Calculated properties

* CsHPO3F [P-1]: r²SCAN theoretical band gap 6.1 eV
* Y₃PdCu₂ [Cmmm]: r²SCAN electrons per atom (filled shells, Y 4d) 2.2, band centre from the Fermi level (filled shells, Y 4d) -2.10 eV, electrons per atom (filled shells, Pd 4d) 9.3, band centre from the Fermi level (filled shells, Pd 4d) -3.43 eV, electrons per atom (filled shells, Cu 3d) 9.7, band centre from the Fermi level (filled shells, Cu 3d) -3.14 eV